Computed values

At the r2SCAN+rVV10 level, bilayer Ca(OH)2 shows an interlayer separation energy of 0.45 J m⁻², an interlayer sliding stiffness of 30.6 GPa/nm and a vdW gap between facing atomic planes of 0.557 Å.
According to DFT (r2SCAN), phosphorus replacing silicon at the interface between TiSi(111) and Si(001) (0.56×10¹⁴ per cm²) (remark: an idealized interface; this method failed its lab check) has a change in the conduction-band Schottky barrier with dopant segregation (doped − undoped) of 0.00 eV.
According to r2SCAN+rVV10, P-421m AgYTe2(001) on P41212 SiO2(001) has a minimum atom–atom distance between film and substrate of 2.06 Å.
According to r2SCAN+rVV10, silicon carbide (110) (F-43m) with a Ba2ZnN2(110) overlayer has a work of interfacial separation of 1.81 J m⁻², a minimum atom–atom distance between film and substrate of 1.74 Å and an interfacial dipole of -2.68 eV.
At the r2SCAN+rVV10 level, indium antimonide (100) with a vanadium monoboride (010) overlayer (remark: this method failed a lab check: work of separation) shows a work of interfacial separation of 2.92 J m⁻².
At the r2SCAN+rVV10 level, rubidium hexachloroplatinate (110) with a divanadium carbide (110) overlayer shows a minimum atom–atom distance between film and substrate of 2.41 Å and an interfacial dipole of -1.56 eV.
According to r2SCAN+rVV10 with HSE06 band edges, AlGaAs2(100) [zincblende (110)] with a scandium aluminate (100) overlayer has a barrier height for holes going from ScAlO3 to AlGaAs2 of -3.79 eV and a barrier height for electrons going from AlGaAs2 to ScAlO3 of 0.99 eV.
According to r2SCAN+rVV10 with HSE06 band edges, Im-3m Ta(110) on P21/c LaVO4(010) (remark: this method failed a lab check: a barrier's change between two metals on one substrate) has an n-type Schottky barrier height of 0.64 eV and a p-type Schottky barrier height of 4.48 eV.
At the hybrid DFT (HSE06) level, copper(I) chloride (100) with a zinc silicon arsenide (100) overlayer, coincidence cell 2 (remark: this method missed its lab check) shows a barrier height for holes going from ZnSiAs2 to CuCl of 0.50 eV and a barrier height for electrons going from CuCl to ZnSiAs2 of -0.16 eV.
According to r2SCAN+rVV10 with HSE06 band edges, P4/mmm FeNi(101) on Pnma GeS(100) (remark: this method failed a lab check: a barrier's change between two metals on one substrate) has an n-type Schottky barrier height of 0.60 eV and a p-type Schottky barrier height of 1.09 eV.
At the r2SCAN with HSE06 band edges level, magnesium/AlGaSb2(001) (remark: this method failed a lab check: a barrier's change between two contacts on one III–V crystal; this method failed a lab check: a barrier's change between two nitrides or other such compounds on Si or Ge) shows an n-type Schottky barrier height of 0.30 eV and a p-type Schottky barrier height of 0.55 eV.
At the r2SCAN+rVV10 level, barium magnesium fluoride (010) with a molybdenum diselenide (0001) overlayer shows a work of interfacial separation of 0.30 J m⁻², a minimum atom–atom distance between film and substrate of 3.08 Å and an interfacial dipole of 0.11 eV.
According to r2SCAN+rVV10, barium trisulfide (001) with an indium(I) bromide (010) overlayer has a work of interfacial separation of 0.26 J m⁻², a minimum atom–atom distance between film and substrate of 3.10 Å and an interfacial dipole of -0.12 eV.
At the HSE06 with spin–orbit coupling level, the zinc telluride–MgS1−xTex (x = 0.5625) heterointerface on a (001) ZnTe substrate shows a barrier height for electrons going from ZnTe to MgS0.4375Te0.5625 of -0.043 eV, a barrier height for holes going from ZnTe to MgS0.4375Te0.5625 of 0.933 eV, a calculated band gap of ZnTe of 1.989 eV and a calculated band gap of MgS0.4375Te0.5625 of 2.880 eV.
According to DFT (r2SCAN), substitutional Zn on Ge or Si sites at the Ge/Si(111) interface (1.95×10¹⁴ per cm²) has an energy change on moving the impurity from the main interface site to a substitutional site in the second atomic layer of Ge of 0.00 eV and an E(Ge site, interior of Ge) − E(main interface site) of -0.10 eV.
According to r2SCAN+rVV10 with HSE06 band edges, Ni(111) on Mg2SiO4(100) (olivine structure) has an n-type Schottky barrier height of 3.76 eV.